Computed values

Compound; Case; Functional; Remark; Result
scission of surface-bound SiHCH₃ into surface-bound CH₃ and SiH on Ru(0001); -; harmonic transition-state theory on r2SCAN+rVV10//rev-vdW-DF2; "the same calculation in rev-vdW-DF2 missed its lab check on barriers; a bond is so stretched that an adsorbate may be little more than its pieces; the barrier may be far too high, as the path may not begin at the reactant's lowest pose"; "log10 of the forward rate constant in s⁻¹ (200 °C) 0.2; log10 of the forward rate constant in s⁻¹ (300 °C) 2.3; log10 of the forward rate constant in s⁻¹ (400 °C) 3.8"
the reaction RhCp(CO)2* → RhCp(CO)* + CO* on Rh(111); -; harmonic transition-state theory on optB88-vdW//rev-vdW-DF2; "the same calculation in rev-vdW-DF2 missed its lab check on barriers; it probably has a faster way to split"; "log10 of the forward rate constant in s⁻¹ (200 °C) 12.2; log10 of the forward rate constant in s⁻¹ (300 °C) 12.3; log10 of the forward rate constant in s⁻¹ (400 °C) 12.4; log10 of the backward rate constant in s⁻¹ (300 °C, per site at unit coverages) 8.3; log10 of the reaction probability per collision from the gas (300 °C) 0.0"
adsorbate reaction NH* + O* ⟶ OH* + N* on the (110) surface of molybdenum; -; harmonic transition-state theory on r2SCAN+rVV10//rev-vdW-DF2; the same calculation in rev-vdW-DF2 missed its lab check on barriers; "log10 of the forward rate constant in s⁻¹ (200 °C, per site at unit coverages) -3.6; log10 of the forward rate constant in s⁻¹ (300 °C, per site at unit coverages) -0.7; log10 of the forward rate constant in s⁻¹ (400 °C, per site at unit coverages) 1.3; log10 of the backward rate constant in s⁻¹ (300 °C, per site at unit coverages) 7.1"
the reaction Ir(EtCp)(chd)* + O* → Ir(cyclo[C(CHCH3)CHCHCHCH])(chd)* + OH* on Ir(111); chd: 1,3-cyclohexadiene; harmonic transition-state theory on rev-vdW-DF2; this method missed its lab check on barriers; "log10 of the forward rate constant in s⁻¹ (200 °C, per site at unit coverages) 0.8; log10 of the forward rate constant in s⁻¹ (300 °C, per site at unit coverages) 3.2; log10 of the forward rate constant in s⁻¹ (400 °C, per site at unit coverages) 4.9; log10 of the backward rate constant in s⁻¹ (300 °C, per site at unit coverages) -19.4"